{"compound": "Co3IrGa4", "space_group": "Pmmm", "method": "PET-OMat-S (machine-learned potential)", "cell volume per atom [Å3/atom]": 12.7}
{"compound": "(110) TiFe2Rh surface", "space_group": "No. 216", "system": "6.2-Å-thick slab", "method": "SCAN+rVV10", "remark": "doubtful", "mean density of states in a window of roughly ±0.2 eV centred on E_F [states/eV per atom]": 0.610, "degree of spin polarisation around E_F [%]": -52.32, "largest single-site spin moment (m_max) [Bohr magnetons]": 3.126}
{"compound": "Au2SnBi", "space_group": "No. 187", "method": "r2SCAN", "mean density of states in a window of roughly ±0.4 eV centred on E_F [states/eV per atom]": 0.404}
{"compound": "ScNbB3", "space_group": "No. 63", "system": "neutral Vac_Nb center, simulation box of 50 atoms", "method": "r2SCAN", "mean outward NN displacement Δr around the defect [angstrom]": 0.057, "largest displacement of a host atom [angstrom]": 0.086}